Computed values

We ran HSE06 on interstitial Hf in Hf2N2S (space group P-3m1) (remark: further charges may be stable) and found that its charge-state transition level (+4/+3) referenced to the VBM is 0.51 eV, its charge-state transition level (+4/+3) under the CBM is 1.26 eV, its charge-state transition level (+3/+2) referenced to the VBM is 0.61 eV, its charge-state transition level (+3/+2) under the CBM is 1.15 eV, its charge-state transition level (+2/0) referenced to the VBM is 1.39 eV and its charge-state transition level (+2/0) under the CBM is 0.38 eV.

We ran r2SCAN on the (10-1) surface of YFeSi2 (space group P21/m) (ending in Y over Fe) and found that its γ_surf is 1.7 J m⁻².

We ran HSE06 on Sr vacancy in Sr3Ta6Si4O26 (space group P-62m) and found that its charge-state transition level (+2/+1) referenced to the VBM is 0.49 eV and its charge-state transition level (+2/+1) under the CBM is 4.22 eV.

We ran HSE06 on the complex formed by a Si-for-Y substitution and H in an interstitial position in cubic yttrium sesquioxide (space group No. 206) and found that its pair binding energy (Fermi level at the host's own trapped hole's level, > 0 is attractive) is -0.17 eV, its pair binding energy (Fermi energy at mid-gap, > 0 is attractive) is 0.39 eV and its pair binding energy (neutral defects, > 0 is attractive) is 3.41 eV.

We ran r2SCAN+rVV10 on PaSbS4 (space group No. 12) and found that its formation energy from the elements is -1.1 eV per atom.

When a Ce-for-In substitution in In4As3P (space group No. 215) (in the growth that favours it most) is calculated with r2SCAN+rVV10 with HSE06 band edges, the defect formation energy at mid-gap is 2.11 eV.

When Cl on O's site in spinel ZnGa2O4 (space group Fd-3m) is calculated with r2SCAN with HSE06 band edges, the charge-state transition level (+1/0) referenced to the VBM is 4.37 eV and the charge-state transition level (+1/0) under the CBM is 0.03 eV.

We ran r2SCAN on the (001) surface of SrAu2 (space group Imma) (ending in 2 Au over Sr) and found that its half the trace of the surface stress tensor (tensile positive) is 0.9 N/m.

We ran r2SCAN on the (110) surface of Ga7AlAs8 (space group F-43m) (ending in Ga3AlAs4 over Ga4As4, from the bulk band edges) and found that its conduction band minimum below the vacuum level is 4.1 eV.

When a neutral Ba vacancy in Ba3NdRu2O9 (space group P63/mmc) (site 4f at 1/3 2/3 0.11, Ba-rich) is calculated with r2SCAN, the unrelaxed E_form is 7.78 eV and the net magnetic moment change without the 4f contribution is 0.0 μ_B.

We ran r2SCAN on an antiperovskite Ti3InN(110) slab (outermost layer 2 Ti, subsurface TiInN) and found that its E_vac − E_F is 3.4 eV.

When interstitial Te in ScInTe3 (space group Cmc21) is calculated with r2SCAN+rVV10 with HSE06 band edges (remark: further charges may be stable), the unpaired electron count at charge +1 is 1, the unpaired electron count at charge 0 is 0.00 and the unpaired electron count at charge -2 is 0.00.

When the complex formed by a Li-for-Be substitution and a Be vacancy in wurtzite beryllium monoxide (space group No. 186) is calculated with PBE0 (remark: Li_Be–v_Be(+2) can rearrange into a lower defect; the host may rearrange around Li_Be–v_Be(+2); Li_Be–v_Be(+1) can rearrange into a lower defect; Li_Be–v_Be can rearrange into a lower defect), the charge-state transition level (+2/+1) referenced to the VBM is 0.47 eV.

When a strontium selenite(010) slab (space group No. 62) (outermost layer O, subsurface SrSeO, from the bulk band edges) is calculated with r2SCAN, the ionisation energy is 6.7 eV.

When the (100) surface of CoAs2 (space group P21/c) (ending in As over Co, from the bulk band edges) is calculated with r2SCAN, the conduction band minimum below the vacuum level is 4.7 eV.

When C on Si's site next to interstitial Na in alpha-quartz SiO2 (space group P3221) is calculated with HSE06 (remark: the host may rearrange around C_Si–Na_i(-2); some electrons of C_Si–Na_i(-2) may be the host's own; C_Si–Na_i can rearrange into a lower defect; the host may rearrange around Na_i(-1)), the pair binding energy ((C_Si–Na_i)⁻² from C_Si⁰ + Na_i⁻¹ + e⁻, > 0 is attractive) is 2.38 eV.